Simulation summary

amorphous InGaZnO4 (cooled at 270 K/ps), Ga atom (neighbours O at 1.81, 1.84 and 1.94 Å; H at 1.54 Å; nearest metal In at 2.94 Å; 1.54 Å from the defect) at an O vacancy holding one H (charge -1; as H on metal; the missing O was bonded to 2 In and 1 Ga; nearest metals In at 1.8 Å, Ga at 2.1 Å, In at 2.4 Å, In at 3.5 Å and Ga at 3.5 Å) by LAK ΔSCF on r²SCAN geometries (remark: not checked against measurements; a learned potential made the glass; it may ionize in a larger cell; metals trap two of the electrons, and in HSE06 such forms are almost never as stable as charge +1; without the cell's charged background, about 0.2 eV higher per unit of positive charge) => core-level Ga 2p binding-energy shift (relative to its element's mean in the defect-free film) -0.35 eV